Calculated properties

Formula; Space group; System; Functional; Remark; Result; expt.
B3PAsSb; Imm2; -; MACE-MPA-0 (machine-learned potential); -; "Hill shear modulus 62.79 GPa; E_Hill 166.0 GPa; Poisson's ratio from the Hill-averaged bulk and shear moduli 0.322; empirical Vickers hardness estimate 9.481 GPa; polycrystalline P-wave velocity 6.948 km s⁻¹; transverse elastic wave velocity in the polycrystal 3.560 km s⁻¹"; -
C3Hf2Mo; #186; -; PET-OMat-S (machine-learned potential); -; "Hill shear modulus 40.67 GPa; E_Hill 112.8 GPa; elastic tensor component C11 238.3 GPa; elastic tensor component C12 175.5 GPa; elastic tensor component C13 137.7 GPa; elastic tensor component C33 169.3 GPa"; -
AlNbO6Pb2; #123; -; GGA-PBE; -; "Hill shear modulus 97.04 GPa; E_Hill 244.6 GPa; elastic tensor component C11 307.0 GPa; elastic tensor component C12 106.5 GPa; elastic tensor component C13 111.5 GPa"; -
Ni3Sc; #221; in the ScPt3 lattice; PET-OMat-S (machine-learned potential); -; "Hill shear modulus 33.33 GPa; E_Hill 75.63 GPa; elastic tensor component C11 68.11 GPa; elastic tensor component C12 17.69 GPa; elastic tensor component C44 40.18 GPa; Poisson's ratio from the Hill-averaged bulk and shear moduli 0.135"; -
SnO; P4/nmm; on the lattice of PbO; r2SCAN+rVV10; -; "Hill shear modulus 19.97 GPa; E_Hill 44.46 GPa; elastic tensor component C11 64.90 GPa; elastic tensor component C12 53.61 GPa; elastic tensor component C13 0.72 GPa"; -
CuAu-type As2GaIn; -; -; PET-OMAD-S (machine-learned potential); -; "Hill shear modulus 28.84 GPa; E_Hill 74.16 GPa; relative energy E_rel (reference: P3m1 structure) -11.89 meV/atom; Poisson's ratio from the Hill-averaged bulk and shear moduli 0.286; empirical Vickers hardness estimate 4.354 GPa; polycrystalline P-wave velocity 4.196 km s⁻¹"; -
CdHgS2; P-4m2; -; PET-OMat-S (machine-learned potential); -; "Hill shear modulus 17.34 GPa; E_Hill 46.74 GPa; elastic tensor component C11 80.20 GPa; elastic tensor component C12 28.56 GPa; elastic tensor component C13 44.64 GPa; elastic tensor component C33 63.90 GPa"; -
C2Li2Pt; #164; -; GGA-PBE; -; "Hill shear modulus 30.16 GPa; E_Hill 78.57 GPa; elastic tensor component C11 52.52 GPa; elastic tensor component C12 24.64 GPa; elastic tensor component C13 19.26 GPa; elastic tensor component C33 619.6 GPa"; -
Zr2NbC; P63/mmc; -; PET-OMat-S (machine-learned potential); -; "Hill shear modulus 25.30 GPa; E_Hill 71.52 GPa; elastic tensor component C11 190.8 GPa; elastic tensor component C12 162.9 GPa; elastic tensor component C13 76.26 GPa; elastic tensor component C33 227.8 GPa"; -
GeIn2O7Si; #8; -; SevenNet-0 (machine-learned potential); -; "Hill shear modulus 48.07 GPa; E_Hill 128.8 GPa; Poisson's ratio from the Hill-averaged bulk and shear moduli 0.340; polycrystalline P-wave velocity 6.194 km s⁻¹; transverse elastic wave velocity in the polycrystal 3.051 km s⁻¹; Debye temperature (elastic) 434.5 K"; -
FePd3; #12; -; EAM (force field); -; "Hill shear modulus 55.65 GPa; E_Hill 152.5 GPa; Poisson's ratio from the Hill-averaged bulk and shear moduli 0.370; polycrystalline P-wave velocity 4.919 km s⁻¹; transverse elastic wave velocity in the polycrystal 2.236 km s⁻¹; Debye temperature (elastic) 311.5 K"; -
AsB5Sb4; #160; -; PET-OMAD-S (machine-learned potential); -; "Hill shear modulus 71.54 GPa; E_Hill 174.3 GPa; elastic tensor component C11 206.4 GPa; elastic tensor component C12 51.67 GPa; elastic tensor component C13 47.01 GPa; elastic tensor component C33 223.5 GPa"; -
Ni2PdRuSi4; #6; -; SevenNet-0 (machine-learned potential); -; "Hill shear modulus 46.49 GPa; E_Hill 127.2 GPa"; -
AsIn2P; #115; -; GGA-PBE; doubtful: the k-mesh, or the interpolation on it, may be too coarse; "Hill shear modulus 23.50 GPa; E_Hill 61.53 GPa; elastic tensor component C11 86.38 GPa; elastic tensor component C12 33.03 GPa; Poisson's ratio from the Hill-averaged bulk and shear moduli 0.309; empirical Vickers hardness estimate 3.549 GPa"; -
Ba; #229; -; MACE-MPA-0 (machine-learned potential); -; "Hill shear modulus 5.35 GPa; E_Hill 13.98 GPa; elastic tensor component C11 15.65 GPa; elastic tensor component C12 10.16 GPa; elastic tensor component C44 8.36 GPa; Poisson's ratio from the Hill-averaged bulk and shear moduli 0.306"; shear modulus 4.8 GPa (bcc (A2), 298 K), Young's modulus 12.8 GPa (bcc), C11 12.6 GPa (single crystal), C12 8 GPa (single crystal), C44 9.5 GPa (single crystal), Poisson's ratio 0.276 (bcc (A2))
Ti; Fm-3m; -; SevenNet-l3i5 (machine-learned potential); -; "Hill shear modulus 8.15 GPa; E_Hill 23.86 GPa; ΔE vs. HCP 33.05 meV/atom; Poisson's ratio from the Hill-averaged bulk and shear moduli 0.464; polycrystalline P-wave velocity 5.149 km s⁻¹; transverse elastic wave velocity in the polycrystal 1.333 km s⁻¹"; "Ti (P63/mmc): Poisson's ratio 0.345 (polycrystal), longitudinal speed of sound 6260 m/s (293 K), transverse speed of sound 3.12 km/s (commercially pure); Ti (phase not stated): shear modulus 44 GPa (298 K, from measured Young's modulus and Poisson's ratio, impulse excitation); Ti (α, hcp, P63/mmc): Young's modulus 116 GPa (annealed)"